Simulation summary

bond scission of adsorbed SiH3CH3 that gives CH3* and SiH3* on Si-terminated WSi2(112) with the tetragonal crystal structure / r2SCAN+rVV10//rev-vdW-DF2 (remark: not checked against measurements) / reaction energy with each species adsorbed separately -1.36 eV
Al(Me-amd)Cl* → Al(Me-amd)* + Cl* on the Al/Rh-terminated RhAl(110) surface, Me-amd: N,N'-dimethylacetamidinate / optB88-vdW//rev-vdW-DF2 (remark: this method puts whole depositions too far uphill) / reaction energy with each species adsorbed separately 0.19 eV
CH3CNC* dissociation to CH2CNC* + H* at the (0001) surface of ruthenium / RPBE//rev-vdW-DF2 (remark: not checked against measurements) / reaction energy with each species adsorbed separately -0.10 eV
AlCl2* + NiCl2* → AlCl3* + NiCl* step on the (110) surface of NiAl with mixed Al/Ni termination / r2SCAN+rVV10//rev-vdW-DF2 (remark: this method puts whole depositions too far uphill) / reaction energy with each species adsorbed separately -0.04 eV
CH3CH2I* dissociation to CH3CHI* + H* at the (111) surface of rhodium / optB88-vdW//rev-vdW-DF2 (remark: not checked against measurements) / reaction energy with each species adsorbed separately 1.62 eV
MoI4* dissociation to MoI3* and I* on Mo/Si-terminated t-MoSi2(110) / r2SCAN+rVV10//rev-vdW-DF2 (remark: this method puts whole depositions too far uphill) / reaction energy with each species adsorbed separately 0.51 eV
surface reaction CH2CCH* + O* ⟶ CHCCH* + OH* on the W(110) slab / rev-vdW-DF2 (remark: not checked against measurements) / reaction energy with each species adsorbed separately 1.08 eV
the reaction Al(CH3CH(CH2)CH3)3* → Al(CH3CH(CH2)CH3)2* + CH3CH(CH2)CH3* on Al-terminated RuAl(100) / rev-vdW-DF2 (remark: this method puts whole depositions too far uphill) / reaction energy with each species adsorbed separately -0.04 eV
reaction chain-C6* → 2 CCC* on Al/Ir-terminated IrAl(110), chain-C6: a chain of bare carbon atoms / rev-vdW-DF2 (remark: not checked against measurements) / reaction energy with each species adsorbed separately 0.82 eV
Al(CH3)2ClI* + TaI4* → Ta(CH3)I4* + Al(CH3)ClI* step on the (110) surface of Al3Ta with Al termination / rev-vdW-DF2 (remark: this method puts whole depositions too far uphill) / reaction energy with each species adsorbed separately 0.61 eV
amorphous HfO2 with 6.7 OH/nm², reaction HfI4 → HfI4* (between the inhibitors) at a full inhibitor layer of (dimethylamino)trimethylsilane (bound by SiMe3(NMe2) + H* → SiC3H9* + C2H7N; 2.5 per nm²), less one molecule per cell,, surface cell area 1.19 nm² / optB88-vdW//r2SCAN+rVV10 (remark: not checked against measurements; one patch of a glass that a learned potential made) / ΔE_rxn (separated reactants → adsorbed products) -1.93 eV
CH2NH* dissociation to CHNH* + H* at the (111) surface of iridium / optB88-vdW//rev-vdW-DF2 (remark: not checked against measurements) / reaction energy with each species adsorbed separately -0.18 eV
NH2/NH-terminated amorphous Si3N4 (4.3 NH2/nm², 4.3 NH/nm²), reaction N-H* + MoO2Cl2 → N-MoO2Cl* + HCl at a full inhibitor layer of benzenethiol (bound by PhSH + NH2* → C6H5S* + NH3; 3.4 per nm²), less one molecule per cell,, surface cell area 1.16 nm² / rev-vdW-DF2//r2SCAN+rVV10 (remark: not checked against measurements; its edge-sharing tetrahedra may be unusually reactive; one patch of a glass that a learned potential made; other bonds change too; the slab has a lower form) / ΔE_rxn (separated reactants → adsorbed products) -0.51 eV / reaction energy including product desorption, relative to the separated reactants 0.18 eV
the reaction Mo(NH2)F3* → Mo(HF)(NH)F2* on Mo/N-terminated β-Mo2N(001) / rev-vdW-DF2 (remark: this method puts whole depositions too far uphill) / reaction energy with each species adsorbed separately 2.11 eV
surface reaction SiCl3F* → SiCl2F* + Cl* on the Si-terminated IrSi(011) surface (axes b < a < c) / r2SCAN+rVV10//rev-vdW-DF2 (remark: not checked against measurements) / reaction energy with each species adsorbed separately -1.89 eV
hydroxylated α-Al2O3 substrate, (0001) face, bridging OH site density 15.3 nm⁻², reaction O-H* + O-TiCl3* → (O)2TiCl2* + HCl (later ligand exchange; following O-H* + TiCl4 → O-TiCl3* + HCl; the grafted Ti is bonded to one O and two OH of the surface), 1.37 nm² supercell / HSE06-D3(BJ)//r2SCAN+rVV10 (remark: not checked against measurements) / overall reaction energy, products separated 1.32 eV / surface reaction energy excluding product desorption 0.73 eV / energy needed to release the adsorbed product into the gas phase 0.59 eV
the reaction Al(CH3)2(Cp)* → Al(CH3)2* + (Cp)* on Al/Co-terminated CoAl(110) / RPBE//rev-vdW-DF2 (remark: this method puts whole depositions too far uphill) / reaction energy with each species adsorbed separately -0.97 eV
reaction MoH2(Cp)* → MoH(Cp)* + H* on Mo(110) / optB88-vdW//rev-vdW-DF2 (remark: this method puts whole depositions too far uphill) / reaction energy with each species adsorbed separately -0.04 eV
SiOₓ (amorphous, x = 1.5, cell formula Si44O66), reaction Si-Si + HF → Si-F + H-Si of one molecule with one Si-Si bond, single reaction site chosen for low ETS, 2.33 Å bond, first shell of attacked Si: 2 O and 2 Si, of leaving Si: 2 O and 2 Si, θ at the leaving atom = 101°, 111° and 122° relative to the bond / PBE0-D3(BJ) on r2SCAN+rVV10 geometries (remark: the same calculation in r2SCAN+rVV10 missed its lab check on reaction energies; the glass is a bond-switching model) / overall reaction energy from the free gas molecule and guest-free glass to the product (negative if downhill) -0.75 eV
the reaction Ti(NH2)Br3* → TiBr3* + NH2* on N/Ti-terminated TiN(100) / optB88-vdW//rev-vdW-DF2 (remark: this method puts whole depositions too far uphill) / reaction energy with each species adsorbed separately 1.58 eV
transfer of one H atom from adsorbed Cp to the Si-terminated CoSi2(111) surface to leave adsorbed cyclo[CCHCHCHCH] / RPBE//rev-vdW-DF2 (remark: not checked against measurements) / reaction energy with each species adsorbed separately -0.15 eV
dissociation of CoO(Me-amd)* into Co(Me-amd)* and O* on the Co(0001) surface, Me-amd: N,N'-dimethylacetamidinate / r2SCAN+rVV10//rev-vdW-DF2 (remark: this method puts whole depositions too far uphill) / reaction energy with each species adsorbed separately 0.34 eV
H elimination from cyclo[CH2CH2CH2CH2CH2CH2CH2CH2]* to give cyclo[CH2CH2CH2CH2CH2CH2CH2CH]* + H* on the Si-terminated (011) face of PtSi (b < a < c) / RPBE//rev-vdW-DF2 (remark: not checked against measurements) / reaction energy with each species adsorbed separately -0.89 eV
SiClCH3* dissociation to SiCH3* + Cl* at the (111) surface of copper / r2SCAN+rVV10//rev-vdW-DF2 (remark: not checked against measurements) / reaction energy with each species adsorbed separately -0.25 eV
α-cristobalite SiO2(101) with 4.9 single silanols per nm², reaction O-Hf(C5H5)(NMe2)2* + O3 → O-Hf(C5H5)(NMe2)(NMeCH2-OOOH)* (oxidant's insertion; following O-H* + HfCp(NMe2)3 → O-Hf(C5H5)(NMe2)2* + HNMe2; the grafted Hf is bonded to one O of the surface), 1.63 nm² cell / HSE06-D3(BJ)//r2SCAN+rVV10 (remark: not checked against measurements) / reaction energy from separated reactants to product -2.71 eV
otherwise clean Si(001)-2×1, calculated in a cell of four dimers, reaction Cl* + H* → HCl(g) (recombinative desorption) at neighbouring atoms of two dimers in one row (Si-Cl and Si-H), 1.18 nm² supercell / HSE06-D3(BJ)//r2SCAN+rVV10 (remark: not checked against measurements) / overall reaction energy, products separated 2.67 eV
the reaction Hf(NH)Cl3* → Hf(HCl)NCl2* on Hf/N-terminated HfN(100) / RPBE//rev-vdW-DF2 (remark: this method puts whole depositions too far uphill) / reaction energy with each species adsorbed separately 3.08 eV
reaction CH2OH* → CH2* + OH* on Si/Ti-terminated C54-TiSi2(131) (axes a < b < c) / r2SCAN+rVV10//rev-vdW-DF2 (remark: not checked against measurements) / reaction energy with each species adsorbed separately -1.63 eV
amorphous Si40O40N18C10H14 cell representing SiOCN with 11 at.% H, reaction Si-N + H2O → Si-OH + H-N of one molecule with one Si-N bond, cleavage of one 1.68 Å bond selected for a low-lying TS, attacked Si coordinated to 3 O and 1 N, departing N to 1 H and 2 Si at 118° and 125° relative to the cleaved bond / PBE0-D3(BJ) on r2SCAN+rVV10 geometries (remark: the same calculation in r2SCAN+rVV10 missed its lab check on reaction energies; the glass is a bond-switching model; the attacked bond doesn't fully break) / overall reaction energy from the free gas molecule and guest-free glass to the product (negative if downhill) -1.01 eV
NiCl(a) → Ni(a) + Cl(a) dissociation step on the Ni(111) facet / optB88-vdW//rev-vdW-DF2 (remark: this method puts whole depositions too far uphill) / reaction energy with each species adsorbed separately 0.05 eV
CHOH* dissociation to COH* + H* at the (111) surface of platinum / r2SCAN+rVV10//rev-vdW-DF2 (remark: not checked against measurements) / reaction energy with each species adsorbed separately -0.78 eV
hybrid organosilica glass (SiCOH) with CH2 substituted for one in four bridging oxygens (simulation cell Si32C16O48H32), reaction Si-O + H2O → Si-OH + H-O of one molecule with one Si-O bond, for one representative 1.63 Å Si–O bond, attacked Si coordinated by 2 O and 2 C, leaving O by 2 Si, Si–O–Si angle 145° / r2SCAN on r2SCAN+rVV10 geometries (remark: the same calculation in r2SCAN+rVV10 missed its lab check on reaction energies; the glass is a bond-switching model) / overall reaction energy from the free gas molecule and guest-free glass to the product (negative if downhill) 1.01 eV